Computed values

Task: estimate the r2SCAN+rVV10 result for rhombohedral Y8Ge3SbTe4 (R-3m) (remark: metallic, and in good metals electrons carry most of the heat).
Answer: bulk-to-shear modulus ratio 1.51, longitudinal sound velocity 4.65 km/s, transverse speed of sound 2.75 km/s, Debye sound velocity vD 3.05 km/s, Debye temperature (ΘD) 299 K and minimum phonon thermal conductivity 0.61 W/(m K)

Q: What does DFT-HSE06 give for C32H28CaO14PbS4 (C2/m)?
A: The computed bandgap is 3.57 eV.

In experiments on Bi2ZnB2O7 (phase not stated), the band gap is 3.03 eV.
Task: estimate the DFT-HSE06 result for Bi2ZnB2O7 (Pba2).
Answer: computed minimum direct band gap 3.96 eV, computed band gap with SOC 3.43 eV and computed direct band gap with SOC 3.67 eV

Q: What does r2SCAN+U give for orthorhombic Na3Pu2F8 (Cmmm)?
A: The Pu 6d projected DOS at the Fermi level (states/eV per Pu atom) is 0.043, the Pu 5f projected DOS at the Fermi level (states/eV per Pu atom) is 2.58 and the F 2p projected DOS at the Fermi level (states/eV per F atom) is 0.013.